{"compound": "LaAg₃Sb₂", "space_group": "P3̄m1, trigonal", "system": "neutral lanthanum antisite on the silver site (La_Ag) (6-fold site), 36-atom cell", "method": "AM05", "remark": "doubtful", "net spin magnetization integrated over the cell [μB]": 0.014, "maximum site-projected spin moment [μB]": 0.001}
{"compound": "GeO", "space_group": "Imm2, orthorhombic", "system": "2D sheet, 4 layers", "method": "hybrid DFT (HSE06)", "CBM effective mass [m_0]": 0.62}
{"compound": "Pt₅Al", "space_group": "P4/mmm, tetragonal", "method": "DFT (r2SCAN)", "density of states within about 0.2 eV of the Fermi energy [states/eV per atom]": 1.060}
{"compound": "TiNbSe₄", "space_group": "C2/m, monoclinic", "method": "DFT (PBEsol)", "a [Å]": 15.09, "cell length b [Å]": 5.071, "c [Å]": 7.799, "crystal density [g cm⁻³]": 5.379, "average nearest-neighbor distance ⟨dNN⟩ [Å]": 2.488, "lattice angle β of the conventional cell [deg]": 109.2}
{"compound": "AgSnSb", "space_group": "P3m1, trigonal", "method": "hybrid DFT (HSE06)", "computed energy gap [eV]": 0.00}
{"compound": "stannite Cu₂CdSiTe₄", "space_group": "I4̄2m, tetragonal", "method": "DFT (r2SCAN)", "computed largest Eg near the Fermi energy [eV]": 0.737, "computed energy separation between the highest filled and lowest empty states [eV]": 0.737}
{"compound": "Zr2TiN", "space_group": "Immm", "system": "(010) surface, 6.1 Å film", "method": "r²SCAN+SOC", "work function [eV]": 3.24}
{"compound": "(001) NiCu surface", "space_group": "C2/m, monoclinic", "system": "17.0 Å film", "method": "PET-OMat-S (machine-learned potential)", "surface energy γ [J/m²]": 1.96}
{"compound": "(112̄0) Mg₄PtSi₂ surface", "space_group": "R3̄m, rhombohedral", "system": "11.0 Å film", "method": "DFT (r2SCAN)", "density of states within about 0.2 eV of the Fermi energy [states/eV per atom]": 0.426}
{"compound": "Nb₆MoSn", "space_group": "Pm3̄, cubic", "system": "neutral niobium-site vacancy (V_Nb), 32-atom cell", "method": "DFT (PBEsol)", "density of states within about 0.4 eV of the Fermi energy [states/eV per atom]": 0.855}
{"compound": "Rh4Pt5Zn", "space_group": "P4/mmm", "system": "(110) surface, 3.9 Å film", "method": "DFT (r2SCAN)", "density of states within about 0.2 eV of the Fermi energy [states/eV per atom]": 1.568}
{"compound": "RbKMgCl4", "space_group": "I4mm", "system": "Bi substituting for Mg, 1 in 5", "method": "r²SCAN+D3(BJ)", "net spin magnetization integrated over the cell [μB]": 1, "maximum site-projected spin moment [μB]": 0.378}
{"compound": "Fe₄Pt₃Pd₂", "space_group": "C2/m, monoclinic", "method": "TM", "total magnetic moment per atom [μB per atom]": 1.56}
{"compound": "Cd₆SSe₄Te", "space_group": "Cm, monoclinic", "system": "neutral tellurium antisite on the selenium site (Te_Se) (site 1 of 4), 36-atom cell, from the pure elements", "method": "PBEsol+D3(BJ)", "remark": "doubtful: it includes the strain energy of another functional's geometry", "defect formation energy [eV]": 0.52}
{"compound": "InTaOBr₄", "space_group": "C2, monoclinic", "method": "HSEsol+SOC", "computed direct gap Eg,dir [eV]": 1.770, "hole effective mass (harmonic mean over directions) [m_0]": 0.476}
{"compound": "TlFeBr3", "space_group": "Pnma", "method": "DFT (LDA)", "total magnetic moment per atom [μB per atom]": 0.80}
{"compound": "ordered Y₂Ge₀.₅Sn₀.₅Se", "space_group": "I4̄m2, tetragonal", "system": "neutral germanium-site vacancy (V_Ge), 32-atom cell", "method": "hybrid DFT (HSE06)", "density of states within about 0.4 eV of the Fermi energy [states/eV per atom]": 0.209}
{"compound": "Pd₃V₂S₈", "space_group": "P3̄m1, trigonal", "system": "2D sheet, 3 layers", "method": "sX-LDA", "computed direct gap Eg,dir [eV]": 2.064}
{"compound": "Sc₃GeN₂", "space_group": "P6₃/mmc, hexagonal", "system": "neutral scandium-site vacancy (V_Sc) (6-fold site), 36-atom cell", "method": "DFT (PBEsol)", "density of states within about 0.4 eV of the Fermi energy [states/eV per atom]": 0.187}
{"compound": "Fe₂O₃", "space_group": "R3̄c, rhombohedral", "method": "DFT (LDA)", "remark": "doubtful: the run may have ended in a false, metastable or unconverged electronic or spin state", "total magnetic moment per atom [μB per atom]": 0.40, "expt.": "saturation moment per atom 0.002 μB (α (hematite), in a saturating field, along perpendicular to [111], weak ferromagnetic moment of canted antiferromagnet)"}
{"compound": "Y₂Pt₂Bi", "space_group": "P4/mbm, tetragonal", "system": "neutral yttrium antisite on the platinum site (Y_Pt), 30-atom cell, from the pure elements", "method": "SOGGA", "remark": "doubtful: it includes the strain energy of another functional's geometry", "defect formation energy [eV]": 2.11}
{"compound": "VMoRu", "space_group": "P4/nmm", "system": "(101) surface, 11.5 Å film", "method": "r²SCAN+SOC", "density of states within about 0.2 eV of the Fermi energy [states/eV per atom]": 0.821}
{"compound": "TlIn2WO3F3", "space_group": "R3", "method": "DFT (PBEsol)", "ΔHf [eV atom⁻¹]": -1.83}
{"compound": "CaPd₂P₂", "space_group": "P2/m, monoclinic", "system": "neutral interstitial boron atom (Bᵢ), 30-atom cell, from the pure elements", "method": "DFT (r2SCAN)", "defect formation energy [eV]": 2.21}